DFT results

We ran PET-OMAD-S (machine-learned potential) on ScInS₂ in R3̄m and found that its volume is 21.6 Å³/atom.

When TiTaRuAl₅ in P4/mmm is calculated with SOGGA, the volume is 15.1 Å³/atom.

When ZnCd₂In₃P₃Se₃ in Cm is calculated with WC, the volume is 26.1 Å³/atom.

When TiAu₄ in I4/m is calculated with EAM (force field), the volume is 17.4 Å³/atom.

When Ta₂Mo₂C₃ in C2/m is calculated with r2SCAN+SOC, the volume is 11.9 Å³/atom.

We ran DFT (PBEsol) on LaZnAl in C2/m and found that its volume is 22.2 Å³/atom.

When Ru₄NiSi₅ in C2/m is calculated with PET-OMat-S (machine-learned potential), the volume is 12.5 Å³/atom.

When FeCoPd4 in P4/mmm is calculated with r2SCAN meta-GGA, the volume is 14.0 Å³/atom.

When Ga₆NP₃As₂ in Pm is calculated with GFN1-xTB (tight binding), the volume is 21.3 Å³/atom.

We ran AFQMC on zinc blende aluminium phosphide and found that its volume is 20.5 Å³/atom.

When CaSn₂S₃ in I4/mmm is calculated with optB88-vdW, the volume is 25.0 Å³/atom.

We ran PET-OMat-S (machine-learned potential) on cobalt monoaluminide in P2₁3 and found that its volume is 12.1 Å³/atom.

We ran rev-vdW-DF2 on Sn₃Te₂S₂ in C2/m and found that its volume is 30.5 Å³/atom.

We ran r2SCAN meta-GGA on Sr₂Mg₂ZnAu₃Ga₄ in Cm and found that its volume is 21.2 Å³/atom.

When Mn₂Co₂Ni₅ in C2/m is calculated with MACE-MPA-0 (machine-learned potential), the volume is 11.4 Å³/atom.

We ran r2SCAN meta-GGA on Co₃Si₂Ge in P3̄m1 and found that its volume is 11.1 Å³/atom.

When ScTa₂Ru in Immm is calculated with r2SCAN+SOC, the volume is 17.4 Å³/atom.

When Hf₃S in I4̄ is calculated with SevenNet-l3i5 (machine-learned potential) (remark: doubtful), the volume is 19.1 Å³/atom.

When In₆N₃PAs₂ in P31m is calculated with PET-OMAD-S (machine-learned potential), the volume is 21.0 Å³/atom.

When Ge2Si in I41/amd is calculated with PET-MAD-S 1.6 (machine-learned potential), the volume is 21.8 Å³/atom.

When TiIr2 in Pnma is calculated with MACE-MPA-0 (machine-learned potential), the volume is 14.7 Å³/atom.

When Y₃Cu₄Si₄ in Immm is calculated with r2SCAN meta-GGA, the volume is 16.7 Å³/atom.

When ordered CdSe₀.₄Te₀.₆ in Imm2 is calculated with HSE06 hybrid DFT, the volume is 32.7 Å³/atom.

When SnGe in P21 is calculated with r2SCAN meta-GGA, the volume is 26.0 Å³/atom.